First-principles data

Task: estimate the r²SCAN result for KNa₃(SeO₃)₂ in P3̄.
Answer: effective hole mass parallel to the ab plane 5.8 mₑ and hole mass parallel to the c-axis 4.4 mₑ

Q: What does r²SCAN give for PdP2O6 in C2/c?
A: The effective hole mass m_h parallel to [101] is 3.0 mₑ, the m_h at 22° to [001] is 41 mₑ and the m_h* along b is 47 mₑ.

Q: What does r2SCAN+rVV10 give for C₁₆H₁₃NO₃ in P1̄?
A: The hole effective mass at 16° from [11̄1] is 3.4 mₑ, the hole effective mass at 27° from [110] is 5.9 mₑ and the hole effective mass at 29° from [11̄1̄] is 6.5 mₑ.

Q: What does r2SCAN+rVV10 give for Hg₃SiSe₂F₆ in P3̄m1?
A: The effective hole mass parallel to the ab plane is 2.2 mₑ and the hole mass parallel to the c-axis is 7.9 mₑ.

Task: estimate the r²SCAN result for SrMgUO₅ in C2/c.
Answer: hole effective mass at 11° from the a* axis 1.2 mₑ, m_h* along b 2.4 mₑ and m_h at 11° to [001] 8.4 mₑ

Task: estimate the r2SCAN+rVV10 result for C₁₃H₈CuF₃N₂Se in C2/m.
Answer: m_h* along b 29 mₑ and hole effective mass along a 49 mₑ

Task: estimate the r2SCAN+rVV10 result for C₂H₂KN₉ in P2₁/c.
Answer: hole effective mass at 6° from [101̄] 2.6 mₑ and hole effective mass at 2° from [101] 4.0 mₑ

Task: estimate the r2SCAN+rVV10 result for Tl₂TbScTe₄ in P2/m.
Answer: out-of-plane hole effective mass (⊥ ab) 0.14 mₑ, hole effective mass along a 0.27 mₑ and m_h* along b 0.27 mₑ